{"formula": "SrTa2O6", "sg": "C2/m, no. 12", "xc": "r2SCAN", "one-dimensional r.m.s. amplitude of vibration of strontium atoms at 298 K [Å]": 0.093, "one-dimensional r.m.s. amplitude of vibration of tantalum atoms at 298 K [Å]": 0.064, "one-dimensional r.m.s. amplitude of vibration of oxygen atoms at 298 K [Å]": 0.091}
{"formula": "Sc3As2", "sg": "Pnma, no. 62", "xc": "r2SCAN", "one-dimensional r.m.s. amplitude of vibration of scandium atoms at 298 K [Å]": 0.080, "one-dimensional r.m.s. amplitude of vibration of arsenic atoms at 298 K [Å]": 0.077}
{"formula": "BaMgSbF", "sg": "P4/nmm", "xc": "r²SCAN+rVV10", "one-dimensional r.m.s. amplitude of vibration of barium atoms at 298 K [Å]": 0.104, "one-dimensional r.m.s. amplitude of vibration of magnesium atoms at 298 K [Å]": 0.107, "one-dimensional r.m.s. amplitude of vibration of antimony atoms at 298 K [Å]": 0.098, "one-dimensional r.m.s. amplitude of vibration of fluorine atoms at 298 K [Å]": 0.117}
{"formula": "PbSbO2Cl", "sg": "Cmcm, no. 63", "xc": "r2SCAN", "one-dimensional r.m.s. amplitude of vibration of lead atoms at 298 K [Å]": 0.106, "one-dimensional r.m.s. amplitude of vibration of antimony atoms at 298 K [Å]": 0.087, "one-dimensional r.m.s. amplitude of vibration of oxygen atoms at 298 K [Å]": 0.104, "one-dimensional r.m.s. amplitude of vibration of chlorine atoms at 298 K [Å]": 0.137}
{"formula": "Ta2C", "sg": "Pnma, no. 62", "xc": "r2SCAN", "one-dimensional r.m.s. amplitude of vibration of tantalum atoms at 298 K [Å]": 0.047, "one-dimensional r.m.s. amplitude of vibration of carbon atoms at 298 K [Å]": 0.057}
{"formula": "Ca2Cu3O5", "sg": "Cmmm, no. 65", "xc": "r2SCAN", "one-dimensional r.m.s. amplitude of vibration of calcium atoms at 298 K [Å]": 0.082, "one-dimensional r.m.s. amplitude of vibration of copper atoms at 298 K [Å]": 0.076, "one-dimensional r.m.s. amplitude of vibration of oxygen atoms at 298 K [Å]": 0.092}
{"formula": "BaTe3", "sg": "P-421m, no. 113", "xc": "r²SCAN+rVV10", "one-dimensional r.m.s. amplitude of vibration of barium atoms at 298 K [Å]": 0.134, "one-dimensional r.m.s. amplitude of vibration of tellurium atoms at 298 K [Å]": 0.120}
{"formula": "RuSbAs", "sg": "Pmn21", "xc": "r2SCAN", "one-dimensional r.m.s. amplitude of vibration of ruthenium atoms at 298 K [Å]": 0.055, "one-dimensional r.m.s. amplitude of vibration of antimony atoms at 298 K [Å]": 0.062, "one-dimensional r.m.s. amplitude of vibration of arsenic atoms at 298 K [Å]": 0.063}
{"formula": "La3CoGaS7", "sg": "P63, no. 173", "xc": "r2SCAN", "one-dimensional r.m.s. amplitude of vibration of lanthanum atoms at 298 K [Å]": 0.095, "one-dimensional r.m.s. amplitude of vibration of cobalt atoms at 298 K [Å]": 0.104, "one-dimensional r.m.s. amplitude of vibration of gallium atoms at 298 K [Å]": 0.094, "one-dimensional r.m.s. amplitude of vibration of sulfur atoms at 298 K [Å]": 0.097}
{"formula": "Cr(N2H5)2(SO4)2", "sg": "P-1, no. 2", "xc": "r²SCAN+rVV10", "one-dimensional r.m.s. amplitude of vibration of chromium atoms at 298 K [Å]": 0.109, "one-dimensional r.m.s. amplitude of vibration of nitrogen atoms at 298 K [Å]": 0.116, "one-dimensional r.m.s. amplitude of vibration of hydrogen atoms at 298 K [Å]": 0.178, "one-dimensional r.m.s. amplitude of vibration of sulfur atoms at 298 K [Å]": 0.103, "one-dimensional r.m.s. amplitude of vibration of oxygen atoms at 298 K [Å]": 0.130}
{"formula": "Ba2Si5N8", "sg": "Pmn21", "xc": "r2SCAN", "one-dimensional r.m.s. amplitude of vibration of barium atoms at 298 K [Å]": 0.074, "one-dimensional r.m.s. amplitude of vibration of silicon atoms at 298 K [Å]": 0.052, "one-dimensional r.m.s. amplitude of vibration of nitrogen atoms at 298 K [Å]": 0.068}
{"formula": "Cd2ZnSe2S", "sg": "Cmc21", "xc": "r²SCAN+rVV10", "one-dimensional r.m.s. amplitude of vibration of cadmium atoms at 298 K [Å]": 0.137, "one-dimensional r.m.s. amplitude of vibration of zinc atoms at 298 K [Å]": 0.122, "one-dimensional r.m.s. amplitude of vibration of selenium atoms at 298 K [Å]": 0.118, "one-dimensional r.m.s. amplitude of vibration of sulfur atoms at 298 K [Å]": 0.111}
{"formula": "Ag4TeO5", "sg": "I4/m, no. 87", "xc": "r2SCAN", "one-dimensional r.m.s. amplitude of vibration of silver atoms at 298 K [Å]": 0.120, "one-dimensional r.m.s. amplitude of vibration of tellurium atoms at 298 K [Å]": 0.075, "one-dimensional r.m.s. amplitude of vibration of oxygen atoms at 298 K [Å]": 0.126}
{"formula": "ZrSn2", "sg": "Fddd", "xc": "r2SCAN", "one-dimensional r.m.s. amplitude of vibration of zirconium atoms at 298 K [Å]": 0.072, "one-dimensional r.m.s. amplitude of vibration of tin atoms at 298 K [Å]": 0.081}
{"formula": "Cu2HgSiS4", "sg": "I-42m, no. 121", "xc": "r2SCAN", "one-dimensional r.m.s. amplitude of vibration of copper atoms at 298 K [Å]": 0.128, "one-dimensional r.m.s. amplitude of vibration of mercury atoms at 298 K [Å]": 0.139, "one-dimensional r.m.s. amplitude of vibration of silicon atoms at 298 K [Å]": 0.085, "one-dimensional r.m.s. amplitude of vibration of sulfur atoms at 298 K [Å]": 0.096}
{"formula": "Mo4Ni2C", "sg": "Fd-3m, no. 227", "xc": "r2SCAN", "one-dimensional r.m.s. amplitude of vibration of molybdenum atoms at 298 K [Å]": 0.060, "one-dimensional r.m.s. amplitude of vibration of nickel atoms at 298 K [Å]": 0.065, "one-dimensional r.m.s. amplitude of vibration of carbon atoms at 298 K [Å]": 0.065}